Simulation summary

optB88-vdW//rev-vdW-DF2 gives Ir(acac)(CO)2* → Ir(acac)(CO)* + CO* on Ir(111) with 11.2 Al per nm² preadsorbed (1.61 nm² cell, acac: acetylacetonate) (remark: the same calculation in rev-vdW-DF2 missed its lab check on clean surfaces' barriers; the surface itself rearranges; the search may have missed a lower arrangement of the layer; a lower path, on which other bonds change too, may exist; DFT didn't follow the whole path; it binds differently on the clean surface) a difference in gas-referenced transition-state energy between the covered and clean surfaces (covered − clean) of -0.88 eV. RPBE//rev-vdW-DF2 predicts that dissociation of adsorbed Al(CH3)2Cl into adsorbed Al(CH3)Cl and CH3 on the Al-terminated (001) surface of θ-CuAl2 carrying 2.2 1-dimethylamino-2-propoxide (dmap) ligands per nm² (1.83 nm² cell, dmap: 1-dimethylamino-2-propoxide) (remark: the surface itself rearranges; the layer rearranges into a higher form than its reference, and a lower one may exist; getting through the layer probably has a higher barrier; it binds differently on the clean surface; the clean surface's cell may differ in width) has a difference in gas-referenced transition-state energy between the covered and clean surfaces (covered − clean) of 0.55 eV.